Computed values

[r²SCAN] Nb3As2Se5 (I4mm): formation energy from the elements = -0.79 eV/atom
[HSE06+D3] ammonia gallane (P21/m): calculated band-gap energy = 5.83 eV
[PBEsol with the coupling to phonons] Nb2B (Cmcm): Sommerfeld constant γ = 6.48 mJ/(mol K²)
[r2SCAN+rVV10, for the best-conducting or the mean polarisation] Li5Hg2Bi5 (P4mm): lowest plasmon energy (best-conducting or mean polarization) = 12.32 eV
[r²SCAN] Na5Br2Cl3 (R-3m): r2SCAN high-frequency relative permittivity = 2.55
[r²SCAN] ZnThN2 (R-3m): net magnetic moment μ = 0.00 μ_B/atom
[r2SCAN+rVV10] Na4CuAuSb2 (C2/m): net magnetic moment μ = 0.00 μ_B/atom
[HSE06] scheelite thorium orthogermanate: calculated band-gap energy = 6.08 eV
[r2SCAN+rVV10] Lu5Zn2N5 (I4/mmm): hyperbolic window width ΔE = 0.00 eV, chroma in the L*a*b* color space = 5, L* = 58, CIE a* = 0.00, b* = -5, minimum principal-axis plasma energy ħω_p,min = 1.54 eV
[PBEsol] dititanium trioxide (P-4m2), wavelength: 633, thickness: 10: b* = 29, chroma in the L*a*b* color space = 30, integrated solar absorptance A_sol of an optically flat surface = 53 %, T_vis (daylight, 10 nm thick film) = 49 %, hyperbolic window width ΔE = 0.28 eV, polarised reflectance contrast ΔR at 633 nm = 11 points
[an independent-particle absorption spectrum (r2SCAN, shifted to HSE06's gap)] AsSeBr (P21/m): ion-clamped dielectric constant within the independent-particle approximation (IPA) = 10.64, IPA birefringence Δn(0) in the static limit = 0.386, independent-particle refractive index in the long-wavelength limit = 3.26, calculated offset of the absorption edge above Eg = 0.12 eV
[r²SCAN] Ba2BiRhO6 (Fm-3m): largest local moment = 0.93 μ_B, net magnetization = 0.15 T, absolute DOS spin polarization at EF = 92 %, energy gain of the FM state over the most stable alternative spin configuration = 17.4 meV per magnetic atom